Computed values

At the rev-vdW-DF2 level, atomic F on the Al-terminated NiAl(100) surface (the most weakly bound atom of an adsorbed layer of 4.5 F atoms/nm² (3 per cell), with the others left on the surface, most stable site) (remark: metastable, as a structure with another adatom moved lies lower) shows a maximal host-lattice displacement u_max produced jointly by all F atoms in the cell of 0.17 Å and a substrate deformation energy per supercell caused by all its F atoms of 0.18 eV.
At the rev-vdW-DF2 level, the transition state for diffusion of H into the Si-terminated hexagonal MoSi2(10-11) surface (9.8×10¹⁴ H atoms/cm² adlayer (7 per cell), weakest-bound atom, others on the surface, between most stable sites at ≤ 2.15 Å and 2.15–4.3 Å depth) shows a maximal host-lattice displacement u_max produced jointly by all H atoms in the cell of 0.29 Å and a substrate deformation energy per supercell caused by all its H atoms of 1.40 eV.
At the rev-vdW-DF2 level, subsurface H interstitial at the Al-terminated Al3Ti(110) surface (H coverage 10.0 atoms/nm² (7 per cell), most weakly bound atom at its most stable subsurface site within 2.15 Å of the surface, the rest staying adsorbed) shows a maximal host-lattice displacement u_max produced jointly by all H atoms in the cell of 0.30 Å and a substrate deformation energy per supercell caused by all its H atoms of 0.61 eV.